Calculated properties

[PBEsol] Pt4CuAg3Bi8 (P-3m1): energy of formation = -0.1 eV/atom
[HSE06] GdPd2In (Fm-3m), (110) surface, 4.8 Å film: work function = 3.0 eV
[PET-OMat-S (machine-learned potential)] ordered Ta0.5Nb0.5Au2 (Cmmm): volume = 17 Å³/atom
[LDA] VCo4Al5 (P4/mmm), (110) facet, 7.9-Å-thick slab (remark: doubtful: it includes the strain energy of another functional's geometry): surface energy = 2.5 J/m2